Calculated properties

[GFN1-xTB (tight binding)] NbMoSe4 (P-6m2), neutral selenium-site vacancy (next to 3 Mo), 24 atoms/cell (remark: doubtful: it relaxed to a cell whose proportions differ from the given one's by over 8%): near-Fermi-level density of states (DOS, window half-width ≈ 0.4 eV) = 0.645 states/eV per atom
[DFT-r2SCAN] rock-salt zirconium nitride, neutral carbon interstitial, 32 atoms/cell: near-Fermi-level density of states (DOS, window half-width ≈ 0.4 eV) = 0.288 states/eV per atom
[DFT-PBEsol] HfZr (P-6m2), at a (0001) biaxial strain of +2%: near-Fermi-level density of states (DOS, window half-width ≈ 0.4 eV) = 0.968 states/eV per atom
[DFT-r2SCAN] Nb2CN (P3m1), substitutional tantalum impurity at the niobium site (site 1 of 6), 5.56% Ta substitution: near-Fermi-level density of states (DOS, window half-width ≈ 0.4 eV) = 0.381 states/eV per atom
[PBE+D3(BJ)] TaMo3S8 (P-6m2), neutral hydrogen interstitial, 36 atoms/cell: near-Fermi-level density of states (DOS, window half-width ≈ 0.4 eV) = 0.290 states/eV per atom
[DFT-PBEsol] B3N2P (P3m1), substitutional oxygen impurity at the nitrogen site (site 1 of 2), 12.5% O substitution: near-Fermi-level density of states (DOS, window half-width ≈ 0.4 eV) = 0.058 states/eV per atom
[DFT-PBEsol] Nb4Zn3Al6Si3 (Pmm2): near-Fermi-level density of states (DOS, window half-width ≈ 0.4 eV) = 0.275 states/eV per atom
[RPBE] PbGe3 (P-4m2), substitutional antimony impurity at the lead site, on 1 of 8 sublattice sites: near-Fermi-level density of states (DOS, window half-width ≈ 0.4 eV) = 0.152 states/eV per atom
[DFT-PBE] CuGaAl (F-43m), neutral gallium-site vacancy, 24 atoms/cell: near-Fermi-level density of states (DOS, window half-width ≈ 0.4 eV) = 0.308 states/eV per atom
[PBE+D3(BJ)] zirconium trichloride (P63/mcm): near-Fermi-level density of states (DOS, window half-width ≈ 0.4 eV) = 0.316 states/eV per atom
[DFT-r2SCAN] Nb2Ti2CN3 (Cmmm), neutral nitrogen-site vacancy (next to 2 Nb and 4 Ti), 32 atoms/cell: near-Fermi-level density of states (DOS, window half-width ≈ 0.4 eV) = 0.358 states/eV per atom
[r2SCAN+rVV10] TiPtSi2 (Pmn21): near-Fermi-level density of states (DOS, window half-width ≈ 0.4 eV) = 0.360 states/eV per atom
[DFT (LDA)] GeSSe (P-3m1), substitutional indium impurity at the germanium site (next to 6 S), on 1 of 8 sublattice sites (remark: doubtful): near-Fermi-level density of states (DOS, window half-width ≈ 0.4 eV) = 0.305 states/eV per atom
[DFT-PBEsol] W2MoN3 (P-6m2): near-Fermi-level density of states (DOS, window half-width ≈ 0.4 eV) = 0.506 states/eV per atom
[DFT-PBEsol] YNbSe4 (P-6m2), neutral niobium on the yttrium site, 24 atoms/cell (remark: doubtful): near-Fermi-level density of states (DOS, window half-width ≈ 0.4 eV) = 0.689 states/eV per atom
[DFT-PBEsol] BaNiS2 (P4/nmm), substitutional aluminum impurity at the nickel site, 25% Al substitution: near-Fermi-level density of states (DOS, window half-width ≈ 0.4 eV) = 0.470 states/eV per atom, spin polarization near the Fermi level = -9.90 %